| formula | case | theory | remark | result |
|---|---|---|---|---|
| amorphous In-Ga-Zn oxide (In:Ga:Zn = 3:2:1) | O atom (bonded to 1 In and 2 Ga; 2.54 Å from the defect) at an O vacancy (charge 0; the missing O was bonded to 1 In, 1 Ga and 1 Zn; nearest metals Zn at 2.1 Å, In at 2.3 Å, Ga at 2.5 Å, Ga at 2.6 Å and Zn at 3.2 Å) | HSE06 on r²SCAN geometries | such values missed their lab check; a learned potential made the glass | quadrupole coupling C_Q of ¹⁷O 3.58 MHz |
| amorphous In-Ga oxide (In:Ga = 1:5) | O atom (bonded to 1 In and 3 Ga; 2.41 Å from the defect) at interstitial H (charge -1; as a hydroxyl; nearest metals Ga at 2.5 Å, In at 2.7 Å, Ga at 2.7 Å, Ga at 2.9 Å and Ga at 2.9 Å) | r2SCAN | such values missed their lab check; a learned potential made the glass; metals trap two of the electrons, and in HSE06 such forms are almost never as stable as charge +1; the sign means little, as η is near 1 | quadrupole coupling C_Q of ¹⁷O 2.12 MHz; field-gradient asymmetry η 0.95 |
| amorphous Ga-Zn-O with Ga:Zn = 5:1 | O atom (bonded to 3 Ga; 2.72 Å from the defect) at an O vacancy holding two H (charge 0; as two H on metals; the missing O was bonded to 3 Ga; nearest metals Ga at 1.7 Å, Ga at 1.9 Å, Ga at 2.1 Å, Zn at 2.9 Å and Ga at 3.0 Å) | r2SCAN | such values missed their lab check; a learned potential made the glass | quadrupole coupling C_Q of ¹⁷O 4.16 MHz; field-gradient asymmetry η 0.66 |
| a-InGaZnO (In:Ga:Zn = 2:3:1) | O atom (bonded to 1 In, 2 Ga and 1 Zn; 2.48 Å from the defect) at an O vacancy holding two H (charge 0; as two H on metals; the missing O was bonded to 2 In and 1 Ga; nearest metals Ga at 1.8 Å, In at 2.1 Å, In at 2.5 Å, Ga at 3.0 Å and Zn at 3.0 Å) | HSE06 on r²SCAN geometries | such values missed their lab check; a learned potential made the glass | quadrupole coupling C_Q of ¹⁷O 2.00 MHz |
| amorphous In-Ga-O with In:Ga = 2:1 | O atom (bonded to 3 In; 3.63 Å from the defect) at interstitial H (charge -1; as a hydroxyl; nearest metals In at 2.5 Å, Ga at 2.6 Å, In at 2.6 Å, In at 2.7 Å and In at 3.3 Å) | HSE06 on r²SCAN geometries | such values missed their lab check; a learned potential made the glass; metals trap two of the electrons, and in HSE06 such forms are almost never as stable as charge +1 | quadrupole coupling C_Q of ¹⁷O 5.83 MHz |
| amorphous In-Ga-O with In:Ga = 1:2 | O atom (bonded to 1 In and 2 Ga at 1.83 to 2.16 Å), quenched structure 5, no defects | r2SCAN | such values missed their lab check; a learned potential made the glass | quadrupole coupling C_Q of ¹⁷O 4.76 MHz; field-gradient asymmetry η 0.63 |
| amorphous Ga-Zn oxide (Ga:Zn = 2:1) | O atom (bonded to 2 Ga and 1 Zn; 1.62 Å from the defect) at interstitial H (charge +1; as a hydroxyl; nearest metals Ga at 2.4 Å, Zn at 2.5 Å, Zn at 2.6 Å, Ga at 2.7 Å and Ga at 3.0 Å) | LAK on r²SCAN geometries | such values missed their lab check; a learned potential made the glass; includes a lasting rearrangement of the glass | quadrupole coupling C_Q of ¹⁷O 3.55 MHz |
| a-InGaZnO (In:Ga:Zn = 1:4:1) | O atom (bonded to 1 In and 2 Ga; 3.09 Å from the defect) at an O vacancy (charge +2; the missing O was bonded to 3 Ga; nearest metals Ga at 1.6 Å, Ga at 2.3 Å, Ga at 3.0 Å, Ga at 3.2 Å and Ga at 3.3 Å) | LAK on r²SCAN geometries | such values missed their lab check; a learned potential made the glass; includes a lasting rearrangement of the glass | quadrupole coupling C_Q of ¹⁷O 3.37 MHz |